DFT results

Crystal  Case  Theory  Remark  Indium-115 quadrupolar coupling C_Q [MHz]  Asymmetry η$_Q$ of the quadrupole coupling tensor
amorphous In-Zn mixed oxide with a molar In-to-Zn ratio of 5:1  In atom (bonded to 6 O at 2.10 to 2.44 Å), defect-free, quenched sample 4  r2SCAN  such values missed their lab check, which had only other elements; a learned potential made the glass  190  0.59
amorphous In-Zn oxide (In:Zn = 2:1)  In atom (bonded to 6 O; 3.34 Å from the defect) at an O vacancy (charge 0; the missing O was bonded to 4 In; nearest metals In at 2.0 Å, In at 2.0 Å, In at 2.5 Å, In at 2.6 Å and In at 3.3 Å)  r2SCAN  such values missed their lab check, which had only other elements; a learned potential made the glass; it may ionize in a larger cell; includes a lasting rearrangement of the glass  201  0.27